DFT results

According to scalar-relativistic r²SCAN, an isolated V⁰–Ba⁰ atom pair (lowest electronic state found, positive if the Ba end is positive) has a permanent dipole moment (PDM) at R = 0.7 Å of -0.34 D, a permanent dipole moment (PDM) at R = 0.8 Å of 1.52 D, a permanent dipole moment (PDM) at R = 0.9 Å of 2.31 D, a permanent dipole moment (PDM) at R = 1 Å of 2.22 D, a permanent dipole moment (PDM) at R = 1.1 Å of 2.33 D and a permanent dipole moment (PDM) at R = 1.2 Å of 0.76 D.
According to ωB97M-V/SMD//B3LYP-D4, the second intermediate in the aqueous cleavage of the Si-Si bond of SiH2(OH)-Si(SiH3)2GeH3 (a cluster model of SiGe) by HF (3 further explicit waters, etchant at 1 mol/L, associative path; at this point: with the bond broken and a new group on the center) has a net atomic charge of the silicon centre from intrinsic atomic orbitals of 1.45 e, an intrinsic atomic orbital (IAO) charge of the departing silicon of -0.44 e and a Si-F Wiberg bond order (new bond) of 0.61.
According to HSE06-D3(BJ)//r²SCAN+rVV10, the reaction AsH3(g) → AsH2* + H* (dissociative adsorption; AsH2 goes to the Ga atom and H to the As atom) at a threefold atom at the trench's edge and the dimer atom that it bears (bare Ga and bare As) on clean GaAs(001) β2(2×4) (2.55 nm² cell) (remark: not checked against measurements) has a reactant adsorption energy (negative if bound) of -0.87 eV and an energy of the product relative to the separated reactants of -1.17 eV.
At the PBEsol + non-self-consistent spin-orbit coupling on rescaled r²SCAN geometries level, a freestanding (100) thin film (t = 0.69 nm) of NbAs in I4_1md (4 atomic layers, with 2.4 H atoms/nm² adsorbed in an ordered layer on the top face, 300 K, current along [001]) (remark: not checked against measurements; a slightly lower magnetic state may exist) shows a ballistic electrical conductance per unit transverse length of 2.41 G₀/nm, a ballistic electrical conductance divided by cross-section area of 0.271 ×10¹⁵ S/m², an area-normalized ballistic conductance relative to bulk of 13.5 and a σ/σ_bulk (same constant τ) of 14.2.
At the HSE06-D3(BJ)//r²SCAN+rVV10 level, the reaction Sc* + F* + Zn(C2H5)2(g) → Sc(C2H5)* + ZnF(C2H5)(g) at a top Sc atom (originally bonded to 5 F) on ScF3(100), fivefold site (1.62 nm² cell) (remark: not checked against measurements) shows a reaction energy ΔE for taking up the ligand of 1.67 eV.
According to PBE0-D3(BJ), the gas-phase reaction LaCp2(NH2) → LaCp2 + NH2 has a r(La-N), leaving ligand, reactant geometry of 2.268 Å, a total Mayer-Wiberg bond order to the leaving ligand of 1.07, a relaxed force constant of the bond that breaks of 185 N/m, a net Bader charge on the leaving group in the reactant of -0.67 e and an electronic bond dissociation energy without fragment relaxation of 396 kJ mol⁻¹.
At the ωB97M-V with measured sublimation enthalpies level, the reaction MoO2Br2(g) + 2/9 (CH3)3CNH2(g) → Mo(s) + 8/9 CO2(g) + 1/9 N2(g) + 2 HBr(g) + 2/9 H2O(g) (remark: this method missed its lab check) shows an enthalpy change of the reaction at 298 K of 0.08 eV.
According to optB88-vdW//r²SCAN+rVV10, the reaction [C6H6N]* + WF6 → F* + [C6H6N]WF5 at a full inhibitor layer of aniline (bound by aniline → C6H6N* + ½ H2; 4.5 per nm²) on bare TiN(100) (1.78 nm² cell) (remark: not checked against measurements; in the adsorbed product the ligand only bridges to the surface; other bonds change too) has an adsorbed-product state energy with respect to the isolated reactants of -0.70 eV.
At the r2SCAN level, an O atom (bonded to 2 In, 1 Ga and 1 Zn; 3.57 Å from the defect) at an O vacancy (charge +2; the missing O was bonded to 2 In and 1 Zn; nearest metals Zn at 2.0 Å, In at 2.5 Å, In at 2.6 Å, Zn at 2.8 Å and Zn at 3.0 Å) in amorphous InGaZnO4 quenched at 270 K/ps (remark: such values missed their lab check; a learned potential made the glass; includes a lasting rearrangement of the glass) shows a ¹⁷O C_Q of 3.12 MHz and a η (EFG) of 0.21.
According to r2SCAN, an In atom (bonded to 4 O; 2.52 Å from the defect) at interstitial H (charge -1; as H on metal; nearest metals Ga at 1.5 Å, Zn at 2.5 Å, In at 2.5 Å, Ga at 3.0 Å and Zn at 3.4 Å) in amorphous In-Ga-Zn-O (In:Ga:Zn = 1:3:2) (remark: not checked against measurements; a learned potential made the glass; usually not the lowest form at this charge; without the cell's charged background, about 0.2 eV higher per unit of positive charge; with the core hole its sign may differ) has an initial-state chemical shift of the In 1s binding energy from its mean in the defect-free film of -0.42 eV and a ΔE_B(In 1s, initial state) with respect to the same site in the defect-free cell of -0.34 eV.
At the B2GP-PLYP-D3(BJ)//ωB97X-D3(BJ) level, the gas-phase dissociative ionization e⁻ + V(CF3)Cl3 → VCl3 + CF3⁺ + 2 e⁻ (remark: not checked against measurements) shows a thermochemical threshold at 0 K of 10.82 eV.
At the ωB97X-D3(BJ) level, the abstraction ScCl3(g) + H(g) → ScCl2(g) + HCl(g) shows a S(TS) − S(separated reactants) at 298 K and 1 bar on the doublet spin surface of -76.4 J/(mol K) and a ΔZPVE from the separated reactants to the doublet TS of 14.3 kJ mol⁻¹.
At the PBEsol (partly with r²SCAN force constants) + T-matrix and Boltzmann transport level, As_O in MgO (charge -1, no free-carrier scattering, 1e20 defects/cm³) (remark: the same calculation in r2SCAN missed its lab check on dopants that give free carriers; the defect's scattering is probably a little low) shows a mean inverse phonon lifetime at 2 THz from defect-induced force-constant changes alone of 0.49 ns⁻¹, a mean inverse phonon lifetime at 3 THz from defect-induced force-constant changes alone of 3.7 ns⁻¹, a mean inverse phonon lifetime at 4 THz from defect-induced force-constant changes alone of 25 ns⁻¹, a mean inverse phonon lifetime at 6 THz from defect-induced force-constant changes alone of 410 ns⁻¹, a mean inverse phonon lifetime at 8 THz from defect-induced force-constant changes alone of 170 ns⁻¹ and a mean inverse phonon lifetime at 12 THz from defect-induced force-constant changes alone of 280 ns⁻¹.
At the LDA level, the perovskite polymorph of CaHfO3 ((001) film at +3% biaxial strain, space group P21/m, pseudocubic axes a ≤ b) (remark: not checked against measurements) shows an a of 4.056 Å, a length of lattice vector b of 4.056 Å, a cell parameter along the c axis of 3.875 Å, a formula unit volume V_fu of 63.69 Å3, a mean metal–anion–metal bridging angle between octahedra of 146.1 degrees and a maximum lattice angle deviation from 90° of 2.1 degrees.
At the r²SCAN+rVV10 level, free-standing HfO2(111) (cubic P-43m parent phase, thickness of 3 cation layers) (bare, held to its symmetry) (remark: not checked against measurements; keeps its phase only while its symmetry is held) shows a mean cation–O bond length for 3-coordinate O on the lower-vacuum-level side of 2.21 Å, a mean net Bader charge of O with 3 nearest-neighbor cations at the face with the lower E_vac of -1.35 e, a mean cation–O bond length for 4-coordinate O on the lower-vacuum-level side of 2.18 Å and a mean net Bader charge of O with 4 nearest-neighbor cations at the face with the lower E_vac of -1.34 e.
At the transition-state theory with Eckart tunneling on ωB97M-V//ωB97X-D3(BJ) level, the gas-phase protolysis Rh(C2H4)2Cp + HCl → Rh(C2H4)2Cl + CpH (remark: this method missed its lab check on rates; a lower saddle may exist) shows a decadic logarithm of the fraction of reactive collisions in the infinite-pressure limit at 100 °C of -19.0, a decadic logarithm of the fraction of reactive collisions in the infinite-pressure limit at 200 °C of -15.9, a decadic logarithm of the fraction of reactive collisions in the infinite-pressure limit at 300 °C of -13.8 and a decadic logarithm of the fraction of reactive collisions in the infinite-pressure limit at 400 °C of -12.4.